{"formula": "CuY₂PSe₂", "sg": "I4̄m2, No. 119", "xc": "HISS", "calculated E_gap [eV]": 1.86}
{"formula": "UPd₂Si₂", "sg": "I4/mmm, No. 139", "case": "+3.6% biaxial strain in the (001) plane, other dimensions held", "xc": "HSE06", "calculated E_gap [eV]": 0.00, "expt.": "unstrained UPd2Si2 (ThCr2Si2 type, I4/mmm): band gap 0 eV (a metal, no gap)"}
{"formula": "Ti6Al3C2N", "sg": "P6322", "case": "+0.75% biaxial strain in the (0001) plane", "xc": "PBEsol", "calculated E_gap [eV]": 0.00}
{"formula": "La₄Cu₄O₄SSe₃", "sg": "P4mm, No. 99", "xc": "LAK", "calculated E_gap [eV]": 2.04}
{"formula": "Ag₃Sn₂Sb", "sg": "P4/mmm, No. 123", "case": "on the lattice of Cu3Sn2Sb", "xc": "HSE06", "calculated E_gap [eV]": 0.00}
{"formula": "Sc2SnO", "sg": "P63/mmc", "xc": "MS2", "calculated E_gap [eV]": 0.00}
{"formula": "C28H16S2", "sg": "P21/c", "xc": "HSE06+D3(BJ)", "calculated E_gap [eV]": 2.60}
{"formula": "ScGaInBN₄", "sg": "Pm, No. 6", "xc": "AM05", "calculated E_gap [eV]": 1.31}
{"formula": "SrSiF₆ (strontium hexafluorosilicate)", "sg": "R3̄, No. 148", "xc": "rMGGAC", "calculated E_gap [eV]": 8.79}
{"formula": "PbPtO₃", "sg": "Cmcm, No. 63", "xc": "QSGW", "calculated E_gap [eV]": 1.89}
{"formula": "SiPdGe", "sg": "Pnma, No. 62", "xc": "PBEsol", "calculated E_gap [eV]": 0.00}
{"formula": "Ta₄MoSi₃C₈", "sg": "P3m1, No. 156", "xc": "PBEsol+DMFT", "calculated E_gap [eV]": 0.00}